[r2SCAN molecular dynamics] graphite(0001), one impact of a neutral 5 eV Ar atom, incident at 60° from the normal, on a line that passes 1.79 Å from C at the top and 1.37 Å from C at the top, slab at 0 K (remark: the total energy wasn't well conserved; the error in the total energy is over a tenth of the energy lost; one trajectory, not a mean): kinetic energy of the atoms that stay (at the run's end, after 242 fs) = 1.01 eV, gain in potential energy (at the run's end, after 242 fs) = 0.06 eV, energy carried off by the damping that stands for the surrounding solid (at the run's end, after 242 fs) = 0.34 eV
[r2SCAN+rVV10] BuPO3H2 adsorbed on 4H-SiC(0001), with one OH on each top Si atom, coverage 0.56 per nm², intact (remark: an idealized termination): net Bader charge on the adsorbate = 0.03 e, vacuum level shift on adsorption = -0.18 eV
[ωB97M-V without VV10//ωB97X-D3(BJ)] gaseous IrMeF, name: fluoro(methyl)iridium (remark: a ground state's spin is unsure): dipole moment = 3.67 D
[DFT (r2SCAN)] non-crystalline In2O3, In atom (bonded to 6 O; to 4 O without the defect; 2.75 Å from the defect) at interstitial H (charge -1; as a hydroxyl; nearest metals In at 2.6 Å, In at 2.6 Å, In at 2.8 Å, In at 2.9 Å and In at 3.0 Å) (remark: such values missed their lab check, which had only other elements; a learned potential made the glass; it may ionize in a larger cell; metals trap two of the electrons, and in HSE06 such forms are almost never as stable as charge +1; includes a lasting rearrangement of the glass): quadrupole coupling C_Q of ¹¹⁵In = -193 MHz, field-gradient asymmetry η = 0.74
[ωB97X-D3(BJ)] saddle point of the gas-phase SiCl3(CH2CH2CH3) + SiH3OH → SiCl2(OSiH3)(CH2CH2CH3) + HCl reaction, singlet path; second reactant: a molecular model of a lone silanol, in its smallest model; surface modeled: silica: Si-Cl distance (breaking bond) = 2.54 Å, Si-Cl Mayer bond order (breaking bond) = 0.53, H-O distance (breaking bond) = 1.05 Å, H-O Mayer bond order (breaking bond) = 0.64, Si-O distance (forming bond) = 1.76 Å, Si-O Mayer bond order (forming bond) = 0.85
[HSE06 ΔSCF on r2SCAN+rVV10 geometries] hydroxylated (-111) surface of monoclinic HfO2 with 2.3 terminal and 2.3 bridging OH groups per nm², surface Hf atom (bonded to 6 O, and to N of the adsorbate; 1.8 Å below the adsorbate-free surface's top heavy atom; one of 2 alike) beside the adsorbed product of the step O-Hf(NEtMe)3* + O3 → O-Hf(NEtMe)2(NMeCHMe-OOOH)* (earlier: Hf(NEtMe)4 binds at O-H and loses NEtMe as HNEtMe), at a coverage of 0.76/nm² (remark: its lab check passed, but had no case like this; the product may have lower forms; less sure for a transition metal in a compound): core-level Hf 4f7/2 binding-energy shift (relative to the substrate's own line) = 0.05 eV
[HSE06 (relaxed in HSE06)] an interstitial O2 molecule in amorphous In-Ga-Zn oxide (In:Ga:Zn = 2:3:1), at a site beside a void where it rests at charge 0 as a triplet O2 molecule, with O bonded to no metal, and O bonded to Zn at 2.21 Å (remark: a learned potential made the glass; not checked against measurements, and a related check on crystals missed; one site in one model; the glass itself moved as HSE06 relaxed it): transition level below conduction band (-1/-2) = 0.56 eV
[DD-r2SCAN] wurtzite GaN (P63mc), As on N's site next to As on N's site, in its lowest form at each charge (remark: not checked against measurements): transition level above valence band (+2/+1) = 1.29 eV, pressure coefficient of the transition level's height above the valence band (+2/+1) = 6 meV/GPa, pressure coefficient of the transition level's depth below the conduction band (+2/+1) = 31 meV/GPa
[ωB97M-V//ωB97X-D3(BJ)] gas-phase abstraction from SiH3N(CH3)2 by OH to form SiH2N(CH3)2 and H2O (remark: this method missed its lab check on activation energies): activation enthalpy at 298 K (from separated reactants, doublet path) = -7.9 kJ/mol
[B2GP-PLYP-D3(BJ)//ωB97X-D3(BJ)] gas-phase dissociative electron attachment e⁻ + n-C3F7I → C2F5 + CF2I⁻, parent molecule: heptafluoro-1-iodopropane (remark: not checked against measurements): thermochemical threshold energy at 0 K = 1.20 eV
[hybrid DFT (HSE06)] monoclinic ZrO2 (P21/c), C on O's site, charge -1, spin 1/2, on the O site with 4 Zr at a mean 2.21 Å, about C1 symmetry, nucleus: Zr with 6 O at 2.07 to 2.32 Å and 1 C at 2.19 Å, 2.19 Å from the atom with the most spin (remark: this charge is never the stable one): quadrupole coupling eQVzz/h of ⁹¹Zr = -26.2 MHz, field-gradient asymmetry η = 0.64, net spin on the atom (in its Voronoi cell) = 0.024 electrons, net s spin on the atom (in its PAW sphere) = 0.006 electrons, net p spin on the atom (in its PAW sphere) = 0.004 electrons, net d spin on the atom (in its PAW sphere) = 0.010 electrons
[ωB97M-V//ωB97X-D3(BJ)] gas-phase dissociation (CF3)2C=CH2⁻ → CF3C(CF2)CH2 + F⁻, parent molecule: hexafluoroisobutene (remark: not checked against measurements): dissociation energy at 0 K = 1.96 eV
[r2SCAN+rVV10] vacancy-compensated Ca-doped Pca2₁ ZrO2, Ca on 3.12% of cation sites and vacancies on 1.56% of O sites, (111) film with ε_xx = ε_yy = -1% in the film plane, one quasirandom Zr31CaO63 supercell, monodomain, index 1 for the long axis, index 3 for the polarization direction relative to fluorite (remark: not checked against measurements): elastic constant C11 = 386 GPa, elastic constant C22 = 379 GPa, elastic constant C33 = 370 GPa, elastic constant C23 = 127 GPa, elastic constant C13 = 123 GPa, elastic constant C12 = 158 GPa
[DFT (r2SCAN)] wurtzite AlN co-doped with Zn (8.33% of cation sites) and Hf (8.33% of cation sites), fully relaxed, one Al40Zn4Hf4N48 SQS, lowest unconstrained polarization switching pathway found for 48 f.u. (remark: not checked against measurements): switching barrier = 80.4 meV per formula unit
[r2SCAN+rVV10] wurtzite Al0.75Sc0.25N with 16.7% Y on the cation sublattice, (0001) film, biaxial strain ε = +2%, one Al28Sc12Y8N48 quasirandom cell, lowest-lying unconstrained +P to −P path found, 48 f.u.: volume per cation site (at the transition state) = 24.89 Å³, c/a ratio (at the transition state) = 1.439, computed band gap (at the transition state) = 2.80 eV
[transition-state theory on r2SCAN+rVV10 (no better than guessing on published processes)] bare Cu(111) as against amorphous SiO2 with 4.1 × 10¹⁴ OH/cm², initial uptake of HfCl4 after the inhibitor acetic acid (100 Pa; a full layer wherever it stays), precursor partial pressure 10 Pa (remark: this method missed its lab check on sticking probabilities; first steps on ideal surfaces, not a film's selectivity; one patch of a glass that a learned potential made; the slab has a lower form; this approach missed its lab check on selectivity; uptake on Cu(111) is rough; uptake on SiO2 may be too low): log10 of the uptake rate on Cu(111) over that on SiO2 (250 °C) = 2.9
[HSE06 ΔSCF on r2SCAN geometries] diamond-cubic Ge (Fd-3m), Al on Ge's site next to C on Ge's site, at the measured lattice, charge -1, atom: C with 1 Al at 2.06 Å and 3 Ge at 2.08 Å, part of the defect (remark: such values missed their lab check; one k-point can split like atoms by about 0.3 eV): core-level C 1s binding-energy shift (relative to C on Ge's site at charge 0) = -0.71 eV
[DFT (r2SCAN)] a-InGaZnO (In:Ga:Zn = 2:1:1), O atom (neighbours Ga at 1.83 Å (which has 4 O), Zn at 1.94 Å (4 O), In at 2.10 Å (5 O); 3.05 Å from the defect) at an O vacancy (charge +2; the missing O was bonded to 1 In, 2 Ga and 1 Zn; nearest metals Ga at 2.1 Å, Ga at 2.2 Å, In at 2.7 Å, Ga at 3.0 Å and Zn at 3.1 Å) (remark: not checked against measurements; a learned potential made the glass; includes a lasting rearrangement of the glass; without the cell's charged background, about 0.2 eV higher per unit of positive charge; with the core hole its sign may differ): initial-state O 1s binding-energy shift (relative to its element's mean in the defect-free film) = 0.15 eV, initial-state O 1s binding-energy shift (relative to the same atom without the defect) = 0.41 eV
[r2SCAN + T-matrix and Boltzmann transport] zinc(II) oxide (ZnO), F on the O site, q = +1, defect density 1×10²⁰ cm⁻³, without phonon-carrier scattering (remark: this method missed its lab check on dopants that give free carriers; the defect's scattering is probably a little low): mean phonon-defect scattering rate from the force-constant change alone (1.5 THz) = 0.59 ns⁻¹, mean phonon-defect scattering rate from the force-constant change alone (2 THz) = 3.1 ns⁻¹, mean phonon-defect scattering rate from the force-constant change alone (3 THz) = 32 ns⁻¹, mean phonon-defect scattering rate from the force-constant change alone (4 THz) = 26 ns⁻¹
[RPBE ΔSCF on r2SCAN+rVV10 geometries] TiN(111), with a full layer of O in the places of the next N, and H on one O in three, N atom (in C6H20N3Sn, which has no bond to the surface; bonded to H, 2 C and Sn; donating an H bond to O; one of 2 alike) of reacted Sn(NMe2)4 (split into C6H20N3Sn (with H2 from the slab, with no bond to the surface) and C2H7N (with H from the slab, with no bond to the surface)), coverage 1.08 per nm² (remark: its lab check passed, but had no case like this; an idealized termination; other products may be lower; the hole is probably overscreened in this small cell): core-level N 1s binding energy (from the Fermi level, calibrated to one measured line) = 400.44 eV, core-level N 1s binding-energy shift (relative to the substrate's own line) = 3.22 eV
[RPBE//r2SCAN+rVV10] bare Mo(110), reaction OctPO3H2 → C8H18O3P* + H* (by C-H scission; OctPO3H2 = octylphosphonic acid), 1.54 nm² cell (remark: not checked against measurements): reaction energy (from the separated reactants to the adsorbed products) = 0.04 eV
[optB88-vdW//rev-vdW-DF2] Co(CH2CHCH2)(CO)3* + H* -> Co(CO)3* + CH3CHCH2* step on the Si-terminated CoSi2(111) slab (remark: this method puts whole depositions too far uphill; an adsorbed state has a lower form, perhaps behind a barrier): reaction energy (each species adsorbed separately) = -1.38 eV
[r2SCAN+rVV10//PBE0-D3(BJ)] gas-phase reaction CH3C(CH2)NCH2 → CH2CNCH2 + CH3 (remark: not checked against measurements): reaction enthalpy at 298 K = 317.6 kJ/mol
[r2SCAN with semicore states] amorphous Ga-Zn oxide (Ga:Zn = 5:1), Ga atom (bonded to 5 O at 1.88 to 2.12 Å), defect-free, quenched sample 2 (remark: such values missed their lab check; a learned potential made the glass): quadrupole coupling C_Q of ⁷¹Ga = 11.3 MHz
[r2SCAN+rVV10] glassy GeO2, reaction Ge-O + HF → Ge-F + H-O of one molecule with one Ge-O bond, at one 1.76 Å bond picked as typical, with the attacked Ge bonded to O at 1.74, O at 1.76, O at 1.76 and O at 1.77 Å, and the leaving O to 2 Ge at an angle of 126° to the bond (remark: this method missed its lab check on reaction energies; a learned potential made the glass; the attacked bond doesn't fully break): free energy of reaction (each gas at 1 bar, 25 °C) = 0.42 eV, free energy of reaction (each gas at 1 bar, 400 °C) = 1.02 eV, free energy of reaction (each gas at 1 bar, 900 °C) = 1.79 eV
[DFT (PBEsol)] zirconium trialuminide (Al3Zr) (Pm-3m), random vacancies on the Zr sublattice, Zr-site fraction 23%, overall site fraction 5.8/100: root-mean-square displacement of the atoms from their lattice sites = 0.08 Å, largest principal strain against the perfect crystal at equal volume (in any cell, uncertain by up to 2 points) = 0.1 %
[ωB97M-V//ωB97X-D3(BJ)] ReOBr⁻ formation by electron attachment to gas-phase ReO2Br with loss of a neutral oxygen atom (remark: not checked against measurements): thermochemical threshold energy at 0 K = 4.45 eV
[RPBE//rev-vdW-DF2] reaction cymene* + O* → cyclo[C(CH(CH3)2)CHCHC(CH2)CHCH]* + OH* on Ru(0001), cymene: p-cymene: activation barrier from the separately adsorbed reactants = 1.26 eV
[r2SCAN on HSE06 geometries] α-quartz SiO2 (P3221), N on O's site next to interstitial Cu, charge -1, spin 1/2, about C1 symmetry, nucleus: O with 2 Si at 1.59 to 1.65 Å, 3.7 Å from the atom with the most spin (remark: this charge is never the stable one; in a test radical the isotropic part was over 25% off the all-electron value): isotropic ¹⁷O hyperfine coupling a = -9.47 MHz, axial ¹⁷O hyperfine coupling b (A∥ = a + 2b) = -1.39 MHz
[CCSD(T)//ωB97X-D3(BJ)] gaseous RuF3(NH2), name: amidotrifluororuthenium (remark: not checked against measurements): anion vertical detachment energy = 3.70 eV
[scalar-relativistic r2SCAN] isolated neutral Te–Hf atom pair, lab energies for Te on stationary Hf, classical scattering off the repulsive wall of the lowest electronic state found (remark: not checked against measurements): nuclear stopping cross section (at 171 eV) = 476 eV Å², nuclear stopping cross section (at 514 eV) = 914 eV Å², nuclear stopping cross section (at 1715 eV) = 1720 eV Å², nuclear stopping cross section (at 5145 eV) = 2910 eV Å²
[hybrid DFT (HSE06)] P21/c monoclinic phase of Hf0.5Zr0.5O2 with Ca dopants on 6.25% of cation sites and Nb co-dopants on 12.5%, zero stress, one Hf13Zr13Nb4Ca2O64 special quasirandom structure (SQS) (remark: not checked against measurements): mean optical permittivity = 4.48